Within RPA@r²SCAN, SnTaTi$_2$ (P4/mmm) is found to have a formation energy per atom of -0.28 eV/atom.
Within HSE06, YMoGa (P4/nmm) is found to have a formation energy per atom of -0.37 eV/atom.
Ga$_2$Zn$_2$MgSr (P$\bar{3}$m1) was studied in r²SCAN+SOC, where its formation energy per atom equals -0.34 eV/atom.
VHf$_2$C$_2$ (R$\bar{3}$m) was studied in r²SCAN+D3(BJ), where its formation energy per atom equals -0.69 eV/atom.
CoGe2 (P-62m) was studied in r²SCAN+rVV10, where its formation energy per atom equals 0.16 eV/atom.
Within r²SCAN, spinel nickel germanate is found to have a formation energy per atom of -1.50 eV/atom.
CuAgCd2Ga2Se6 (P1) was studied in WC (remark: doubtful: it includes the strain energy of another functional's geometry), where its formation energy per atom equals -0.45 eV/atom.
Within HSE06, RbHI$_2$ (I4/mcm) is found to have a formation energy per atom of -0.89 eV/atom.